DD-PBE0 on HSE06 geometries run on ferroelectric orthorhombic HfO₂, W incorporated on the Hf sublattice (W_Hf), charge state -1, total spin 3/2, approximate point group C1 (remark: the electron may be partly the host's own) finished: net unpaired spin on all hafnium atoms combined = 0.15 electrons, net unpaired spin on all oxygen atoms combined = 0.64 electrons, net unpaired spin on all tungsten atoms combined = 2.21 electrons